## CaAl2HfO6 [Imm2]
HSE06@PBE results
calculated bandgap energy: 6.0 eV

## ordered Ba0.5Sr0.5Hf0.5Ti0.5O3 [Pmmm], -2% biaxial strain in the (100) plane
HSE03 results
calculated bandgap energy: 3.8 eV

## ordered GaSe0.75S0.25 [P3m1], +2% biaxial strain in the (0001) plane
HSEsol results
calculated bandgap energy: 1.2 eV

## Zn3S2Se [P3m1], P3m1 order with 33% unlike pairs
WC results
calculated bandgap energy: 1.7 eV